DFT results

crystal	case	theory	remark	result
dissociation of adsorbed CH3OH into adsorbed CH2OH and H on Ni(111)	-	RPBE//rev-vdW-DF2	not checked against measurements	reaction energy (each species adsorbed separately) 0.42 eV
gaseous Mo(CO)6	name: hexacarbonylmolybdenum	binary-encounter-Bethe (BEB) theory on Hartree-Fock orbitals with an ωB97M-V threshold	not checked against measurements; its ionization threshold is unsure; Hartree-Fock's electronic state may differ from DFT's	total electron-impact ionization cross section at 70 eV 19.8 Å²; total electron-impact ionization cross section at 100 eV 20.2 Å²; total electron-impact ionization cross section at 200 eV 17.3 Å²; total electron-impact ionization cross section at 500 eV 10.7 Å²; total electron-impact ionization cross section at 1000 eV 6.68 Å²